Computed values

r²SCAN gives Ca3Pd2Au (Cmmm) a volume of 22.2 Å³ per atom. r²SCAN predicts that ScNi2Zn10 (Cmcm) has a mean Bader basin volume (Sc) of 12.0 Å³, a mean Bader basin volume (Ni) of 13.4 Å³ and a mean Bader basin volume (Zn) of 14.3 Å³. r²SCAN predicts that Sr2NiZn4Ga3 (P-4m2) has an absorption of a small sphere in water (400 to 700 nm) of 20 μm²/μm³ and an absorption of a small sphere in water (700 to 1350 nm) of 5.2 μm²/μm³. r²SCAN gives Pd3S8 (R-3) a colour CIELAB (L*) of 63, a colour CIELAB (a*) of 16, a colour CIELAB (b*) of 15 and a colour CIELAB (C*) of 22. r²SCAN shifted to the HSE06 gap gives barium magnesium diphosphate (P2_1/c) a refractive index at long wavelengths of 1.61, an electronic permittivity of 2.60, a refractive index at 589 nm of 1.62, a birefringence at long wavelengths of 0.014, a birefringence at 589 nm of 0.015 and a Abbe number of 80. r²SCAN+rVV10 gives CsKSnSeS2 (C2/m) an electrons per atom (filled shells, Sn 5p) of 2.0, an electrons per atom (filled shells, Se 4p) of 4.9, a band centre from the valence band top (filled shells, Se 4p) of -0.84 eV, an electrons per atom (filled shells, S 3p) of 4.9 and a band centre from the valence band top (filled shells, S 3p) of -1.60 eV. HSE gives LaNpF6 (Imm2) a theoretical band gap of 4.12 eV. r²SCAN gives the 99Ru Mössbauer spectrum of CaRu4P3 (P4/mmm) an isomer shift against Ru metal (Ru) of -0.47 mm/s, a quadrupole coupling (Ru) of 0.20 mm/s, a field gradient Vzz (Ru) of 2.60 ×10²¹ V/m² and a field gradient's asymmetry (Ru) of 0.45. r²SCAN gives ordered SrPd2Ge1.5Si0.5 (P-4m2) an elastic constant (C11) of 149 GPa, an elastic constant (C12) of 49.5 GPa, an elastic constant (C13) of 77.3 GPa, an elastic constant (C33) of 130 GPa, an elastic constant (C44) of 45.8 GPa and an elastic constant (C66) of 21.2 GPa. r²SCAN predicts that Cu2As (P4/nmm) has a bulk modulus of 120 GPa. r²SCAN+U+rVV10 predicts that Rb2MoOCl5 (I4mm) has an electron mass (in the ab plane) of 7.1 m_e and an electron mass (along c) of 3.8 m_e. r²SCAN gives Sr2BiScO6 (R-3) an energy of formation of -2.67 eV per atom.